Simulation summary

| compound | case | theory | remark | relative energy of the initial configuration (zero: neutral passivated defect alone + gaseous H2O) [eV] | relative energy of the transition structure (zero: neutral passivated defect alone + gaseous H2O) [eV] | energy of the reaction end point, taking the isolated charge-neutral passivated site plus H2O(g) as zero [eV] |
|---|---|---|---|---|---|---|
| a Si dangling bond (backed by two Si and one O) near the interface of HfSiO4 on Si(001) | 0.6 Å into the Si from interface 2, the lower (001) face of Si against HfSiO4, total charge 0, reaction: Si-H + H2O → Si-OH + H2 | RPBE | one path at one site in one model; not checked against measurements | 0.14 | 1.64 | 0.17 |